According to rev-vdW-DF2, the point defect Ta<sub>Nb</sub><sup>×</sup> in TaNbMo<sub>6</sub> (P4/mmm) (32-atom cell) has a density of states within about 0.4 eV of the Fermi level of 0.531 states/eV per atom.
According to LDA, the point defect Al<sub>Ni</sub> (6-fold site) in ScNi<sub>5</sub> (P6/mmm) (10% Al) has a density of states within about 0.4 eV of the Fermi level of 0.971 states/eV per atom and a largest spin moment on one atom of 0.000 μB.
At the r2SCAN+SOC level, the point defect Zn<sub>Ga</sub> in Sc<sub>5</sub>Ru<sub>4</sub>Ga (P4/mmm) (1 in 4) shows a density of states within about 0.4 eV of the Fermi level of 0.650 states/eV per atom.
According to HSE06, the point defect Ni<sub>Ir</sub> in La<sub>2</sub>IrPd (Fm-3m) (1 in 8) has a density of states within about 0.4 eV of the Fermi level of 0.501 states/eV per atom.
According to HISS, CdSn<sub>3</sub>Te<sub>4</sub> (P4/mmm) (remark: doubtful) has a density of states within about 0.4 eV of the Fermi level of 0.092 states/eV per atom.
According to r2SCAN, a neutral Rh vacancy in Nb7Rh (R-3m) (32-atom cell) has a density of states within about 0.4 eV of the Fermi level of 0.946 states/eV per atom.
According to r2SCAN, the point defect Pt<sub>Rh</sub> in RhCo<sub>7</sub> (Fm-3m) (1 in 4) has a density of states within about 0.4 eV of the Fermi level of 0.797 states/eV per atom, a spin polarisation near the Fermi level of -66.46 %, a net spin moment of the cell of 56.4 μB and a largest spin moment on one atom of 2.006 μB.
At the SOGGA level, the point defect V<sub>Ti</sub><sup>×</sup> (next to 12 Fe, 1 Pt and 3 Ti) in Ti<sub>3</sub>Fe<sub>8</sub>Pt (P3m1) (36-atom cell) (remark: doubtful) shows a density of states within about 0.4 eV of the Fermi level of 1.140 states/eV per atom, a spin polarisation near the Fermi level of -13.92 %, a net spin moment of the cell of 41.12 μB and a largest spin moment on one atom of 2.077 μB.
According to r2SCAN, In<sub>6</sub>GaN<sub>2</sub>As<sub>5</sub> (Cm) has a density of states within about 0.4 eV of the Fermi level of 0.095 states/eV per atom.
According to r2SCAN+SOC, RhAu<sub>2</sub>Bi<sub>4</sub> (C2/m) has a density of states within about 0.4 eV of the Fermi level of 0.440 states/eV per atom.
At the vdW-DF2 level, the point defect Vac<sub>V</sub><sup>×</sup> in VPdS<sub>2</sub> (P-6m2) (36-atom cell) shows a density of states within about 0.4 eV of the Fermi level of 0.584 states/eV per atom.
At the BEEF-vdW level, Sn<sub>2</sub>Pb<sub>3</sub>HgSe<sub>6</sub> (C2/m) shows a density of states within about 0.4 eV of the Fermi level of 0.159 states/eV per atom.
At the BEEF-vdW level, Fe substituting for Ti (site 2 of 2) in Zr4Ti3N7 (P-1) (1 in 6) shows a density of states within about 0.4 eV of the Fermi level of 0.472 states/eV per atom, a spin polarisation near the Fermi level of 3.07 %, a net spin moment of the cell of 0.298 μB and a largest spin moment on one atom of 0.257 μB.
At the r2SCAN+SOC level, the point defect W<sub>Ta</sub> (site 2 of 4) in Ta<sub>7</sub>Mo (P2/m) (1 in 28) shows a density of states within about 0.4 eV of the Fermi level of 1.132 states/eV per atom.
At the r2SCAN level, the point defect Cd<sub>Al</sub> in Sc<sub>2</sub>RuAl<sub>3</sub> (P6<sub>3</sub>/mmc) (5.56% Cd) (remark: doubtful: the average over energy may be far from the value at the Fermi level itself, and can even change the other way) shows a density of states within about 0.4 eV of the Fermi level of 0.581 states/eV per atom.
At the PBEsol level, Pt substituting for Co in Co2FeAl (Fm-3m) (1 in 16) (remark: doubtful) shows a density of states within about 0.4 eV of the Fermi level of 0.532 states/eV per atom and a spin polarisation near the Fermi level of -25.03 %.
At the rSCAN level, the point defect V<sub>Hf</sub><sup>×</sup> (site 1 of 2) in HfAs (R3m) (28-atom cell) shows a density of states within about 0.4 eV of the Fermi level of 0.377 states/eV per atom.
At the r2SCAN level, the point defect N<sub>i</sub><sup>×</sup> in Nb<sub>3</sub>Rh<sub>7</sub> (P-1) (30-atom cell) shows a density of states within about 0.4 eV of the Fermi level of 0.629 states/eV per atom.
At the PBEsol level, the point defect Li<sub>Ti</sub> in TiIrSi (Pnma) (1 in 8) shows a density of states within about 0.4 eV of the Fermi level of 0.608 states/eV per atom.
At the vdW-DF-cx level, the point defect Se<sub>P</sub> in Nb<sub>5</sub>B<sub>2</sub>P (I4/mcm) (25% Se) shows a density of states within about 0.4 eV of the Fermi level of 0.315 states/eV per atom.
At the r2SCAN level, YbAgSe<sub>2</sub> (P2<sub>1</sub>2<sub>1</sub>2<sub>1</sub>) (remark: doubtful: two programs disagree under PBEsol) shows a density of states within about 0.4 eV of the Fermi level of 2.799 states/eV per atom.
At the optB88-vdW level, α′-Ag<sub>3</sub>In (Pm-3m) shows a density of states within about 0.4 eV of the Fermi level of 0.332 states/eV per atom.
According to HSE12, NbSiSb (P4/nmm) has a density of states within about 0.4 eV of the Fermi level of 0.140 states/eV per atom.
According to PBEsol, the point defect Zn<sub>Al</sub> (site 3 of 3) in Y<sub>2</sub>RhAl<sub>8</sub> (P4/mmm) (3.12% Zn) has a density of states within about 0.4 eV of the Fermi level of 0.296 states/eV per atom.